{"formula": "NbWCSi", "sg": "Pmm2", "xc": "DFT (LDA)", "ΔH_f [eV/atom]": -0.10}
{"formula": "HfW3Ge2Si6", "sg": "#8", "xc": "DFT (r2SCAN)", "remark": "doubtful: it includes the strain energy of another functional's geometry", "ΔH_f [eV/atom]": -0.19}
{"formula": "FePtNi2", "sg": "Pmm2", "xc": "DFT (PBE)", "ΔH_f [eV/atom]": -0.16}
{"formula": "Sb2Se3 (antimony triselenide)", "case": "two-dimensional crystal", "xc": "DFT (PBE)", "ΔH_f [eV/atom]": -0.25}
{"formula": "Pb2ZrSnO6", "sg": "#107", "xc": "DFT (PBE)", "remark": "doubtful: it includes the strain energy of another functional's geometry", "ΔH_f [eV/atom]": -1.93}
{"formula": "TiO2 (titanium dioxide)", "sg": "#137", "xc": "DFT (PBE)", "ΔH_f [eV/atom]": -2.92, "experimental value": "TiO2 (phase not stated): formation enthalpy -3.264 eV/atom (298 K)"}
{"formula": "Sc2ZrAs2Se2", "sg": "#47", "xc": "DFT (LDA)", "ΔH_f [eV/atom]": -1.32}
{"formula": "WNb3C2N2", "sg": "#6", "xc": "DFT (PBEsol)", "ΔH_f [eV/atom]": -0.77}
{"formula": "LaAgGa3", "sg": "#119", "xc": "DFT (LDA)", "ΔH_f [eV/atom]": -0.56}
{"formula": "ZrSnSe4", "sg": "#115", "xc": "DFT (PBEsol)", "ΔH_f [eV/atom]": -0.66}
{"formula": "ordered ZrGe0.5Si0.5O4", "sg": "#156", "xc": "DFT (PBE)", "remark": "doubtful: it includes the strain energy of another functional's geometry", "ΔH_f [eV/atom]": -2.58}
{"formula": "Fe2Si3", "sg": "#116", "xc": "PET-OMat-S+D3(BJ) (machine-learned potential)", "ΔH_f [eV/atom]": -0.51}
{"formula": "CaZn2PAs", "sg": "#156", "xc": "DFT (PBEsol)", "ΔH_f [eV/atom]": -0.67}
{"formula": "ZnCdGe2O6", "sg": "R3", "xc": "DFT (LDA)", "ΔH_f [eV/atom]": -1.83}
{"formula": "Sn3Zn2O5", "sg": "I4/mmm", "xc": "DFT (PBEsol)", "ΔH_f [eV/atom]": -1.08}
{"formula": "ABW-type CsAlSiO4", "xc": "DFT (LDA)", "ΔH_f [eV/atom]": -3.15}
{"formula": "Na2WF4Cl2", "sg": "#123", "xc": "PET-MAD-S 1.6 (machine-learned potential)", "remark": "doubtful: it relaxed to a cell whose proportions differ from the given one's by over 8%", "ΔH_f [eV/atom]": -1.89}
{"formula": "PtInAl2", "sg": "P-3m1", "xc": "DFT (PBEsol)", "ΔH_f [eV/atom]": -0.46}
{"formula": "MgVOF3", "sg": "#20", "xc": "PBE+U", "ΔH_f [eV/atom]": -3.27}
{"formula": "TaCrN2", "sg": "#123", "xc": "revTPSS", "ΔH_f [eV/atom]": -0.76}
{"formula": "KTiOSe", "sg": "#25", "xc": "DFT (LDA)", "ΔH_f [eV/atom]": -1.77}
{"formula": "SnGeO4", "sg": "Cmmm", "xc": "SevenNet-0 (machine-learned potential)", "ΔH_f [eV/atom]": -1.64}
{"formula": "NbVS4", "sg": "#187", "xc": "PBE+D3(BJ)", "ΔH_f [eV/atom]": -1.06}
{"formula": "PtIrGeSi", "sg": "#31", "xc": "DFT (PBEsol)", "ΔH_f [eV/atom]": -0.62}
{"formula": "HfZr4C2N3", "sg": "#166", "xc": "TPSS", "remark": "doubtful: it includes the strain energy of another functional's geometry", "ΔH_f [eV/atom]": -1.57}
{"formula": "CrFeB4", "sg": "#187", "xc": "TPSS", "remark": "doubtful: it includes the strain energy of another functional's geometry", "ΔH_f [eV/atom]": -0.24}
{"formula": "NiAu7", "sg": "Fm-3m", "xc": "DFT (PBE)", "ΔH_f [eV/atom]": 0.05}
{"formula": "GaAl2Bi3", "sg": "#156", "xc": "DFT (PBE)", "remark": "doubtful: it includes the strain energy of another functional's geometry", "ΔH_f [eV/atom]": 0.04}
{"formula": "CdPbSTe", "sg": "#160", "xc": "PET-OMat-S (machine-learned potential)", "ΔH_f [eV/atom]": -0.40}
{"formula": "ordered Ge0.5Si0.5O2", "sg": "#12", "xc": "DFT (LDA)", "remark": "doubtful: it includes the strain energy of another functional's geometry", "ΔH_f [eV/atom]": -2.52}
{"formula": "RuCoPdSi6", "sg": "I4mm", "xc": "DFT (PBE)", "remark": "doubtful: it includes the strain energy of another functional's geometry", "ΔH_f [eV/atom]": -0.32}
{"formula": "Ca2SeTe", "sg": "P-6m2", "xc": "PET-OMat-S (machine-learned potential)", "ΔH_f [eV/atom]": -1.76}